At the DFT (r2SCAN) level, an O vacancy decorated with 2 H atoms in the interfacial region of HfO2 on Ge(001) (0.4 Å into the amorphous HfO2 from interface 1, the upper (001) face of germanium against HfO2) (remark: one site in one model; shallow levels aren't counted; the passivant doesn't stay bonded at the defect; includes a wider rearrangement of the stack) shows a most stable defect charge state with the Fermi energy at the top of the germanium valence band of 2 e and a stable charge state with the Fermi level at the conduction band minimum of Ge of 0.00 e.
According to TASK, interstitial H near the Ge(001)/SiO2 interface (z = 0.4 Å into a-SiO2 (z = 0 at interface 2), nearest bonded atoms 1 O at q = +1 and 1 O at q = -1) (remark: one site in one model; shallow levels aren't counted; includes a wider rearrangement of the stack; its rebonding leaves an atom further out short of a bond; the H stays a proton, with its electrons on the stack's own atoms; its depth differs with its charge) has a most stable defect charge state with the Fermi energy at the top of the germanium valence band of 1 e and a stable charge state with the Fermi level at the conduction band minimum of Ge of -1 e.
According to TASK, interstitial H near the interface of GeO2 on Ge(110) (7.7 Å into the Ge from interface 1, bonded to 2 Ge at charge +1, bonded to 1 Ge at charge -1) (remark: one site in one model; shallow levels aren't counted; its depth differs with its charge) has a most stable defect charge state with the Fermi energy at the top of the germanium valence band of 1 e and a stable charge state with the Fermi level at the conduction band minimum of Ge of -1 e.